Simulation summary

AM05 predicts that MgZn3S2SeTe (#6) (remark: doubtful: it includes the strain energy of another functional's geometry) has a ΔH_f of -0.69 eV per atom. LDA predicts that TiRuNiZn (Pmmm) has a ΔH_f of -0.46 eV per atom. PBEsol+DMFT predicts that Hf2TiVN2 (#6) has a largest persistent d-electron local moment in the paramagnet of 0.307 Bohr magnetons, an instantaneous d-shell moment (maximum over sites) of 1.890 Bohr magnetons and a quasiparticle mass renormalisation of 1.226. SCAN predicts that Cu2SnSiO6 (#25) (under +1.5% shear between [100] and [010]) (remark: not the ground state) has a largest atomic spin magnetic moment of 0.706 Bohr magnetons. r²SCAN-L gives GaAl2As3 (#156) a ΔH_f of -0.54 eV per atom. HISS+SOC predicts that LuYInGa (#99) (remark: doubtful) has a D(E) averaged from about 0.2 eV below to about 0.2 eV above E_F of 0.355 states/eV per atom and an average band velocity magnitude at E_F of 6.655 10⁵ m/s. GGA-PBEsol gives tetragonal SrTiO3 (I4/mcm) (+2% uniaxial strain along [100]) a strain-induced change in total energy of 3.833 meV atom⁻¹ and an axial stress under uniaxial loading (tensile positive) of 5.250 GPa. evGW0@r²SCAN predicts that stannite Cu2HgSiTe4 (I-42m) has a calculated minimum direct band gap of 0.520 eV. PET-OMAD-S+D3(BJ) (machine-learned potential) gives MgZn2Se3 (#157) a Hill-averaged shear modulus G_H of 19.97 GPa, an isotropic Young's modulus in the Voigt–Reuss–Hill (VRH) scheme of 53.98 GPa, an elastic constant C11 of 89.06 GPa, an elastic constant C12 of 50.40 GPa, an elastic constant C13 of 40.28 GPa and an elastic constant C33 of 104.1 GPa. r²SCAN+D3(BJ) predicts that Sn2S3Te (#6) has a wavenumber of the lowest-lying optical phonon at the Brillouin zone centre (negative if imaginary) of 68.59 1/cm. SevenNet-0 (machine-learned potential) gives CdAl4P4Te (#160) ([11-20] axis strained uniaxially by -2%) a strain-induced change in total energy of 2.131 meV atom⁻¹ and an axial stress under uniaxial loading (tensile positive) of -1.452 GPa. LDA predicts that AgGeSb (P63mc) has an average volume per atom of 22.0 Å³ per atom. HSE gives K2MgGeSeS3 (Cm) (remark: doubtful: it includes the strain energy of another functional's geometry) an alloy formation enthalpy from the I-42m parent compounds K2MgGeSe4 and K2MgGeS4 of 3.709 meV atom⁻¹. r²SCAN predicts that V2IrC (R3m) (+1% uniaxial strain along [11-20]) has a cell parameter a of 2.837 Å, a cell length c of 19.58 Å, a theoretical density of 11.11 g cm⁻³, an average nearest-neighbor distance of 2.158 Å, a shortest Ir–neighbor distance in the first coordination shell of 2.662 Å and a distance from iridium to the furthest atom in its first coordination sphere of 2.863 Å. HSE gives OsP4 (C2221) a theoretical density of 6.772 g cm⁻³, an average nearest-neighbor distance of 2.203 Å, a cell parameter a of 5.106 Å, a cell parameter along the b axis of 10.61 Å, a cell length c of 5.686 Å and an avg. NN distance at the Os site (6 neighbors) of 2.355 Å. As measured, OsP4 (r (CdP4 type), P21/c) has a density of 6.78 g/cm³ (298 K, X-ray density). rVV10 predicts that TiMo3S6Te2 (#156) (remark: without LO-TO splitting) has a highest phonon wavenumber at q = 0 (without LO–TO splitting) of 412 1/cm.